Computed values

hexagonal AgScGa (#194) / DFT-PBEsol / mean atomic volume 17.8 Å3/atom
monoclinic CsRbCdMg$_2$O$_4$ (#8) / hybrid DFT (HSE06) / calculated min. direct gap 3.080 eV
orthorhombic MgPb$_4$Se$_4$S (#71) / DFT (r2SCAN) / harmonic mean of the directional hole effective masses 0.207 m₀ / Hill-averaged shear modulus G$_H$ 28.94 GPa / VRH-averaged elastic modulus E 73.45 GPa / maximum phonon frequency at Γ (simulation cell) 242.7 1/cm / Poisson's ratio from the Hill-averaged bulk and shear moduli 0.269 / v$_L$ (polycrystal) 3.544 km s⁻¹
hexagonal Mg$_3$N$_2$ (magnesium nitride) (#194), -2.25% biaxial strain parallel to (0001), zero out-of-plane strain / hybrid DFT (HSE06) / mean NN distance 2.037 Å / minimum first-shell distance around N 1.949 Å / maximum first-shell bond length around nitrogen 2.173 Å